First-principles data

A boron interstitial in Ta2N (P-31m, No. 162) (most stable, B-for-N kick-out, B surrounded by 6 Ta, host N relaxed off lattice sites) was studied in r2SCAN, where its shortest B-Ta distance equals 2.18 Å and its distance of B from the nearest ideal N site (a vacated one) equals 0.02 Å.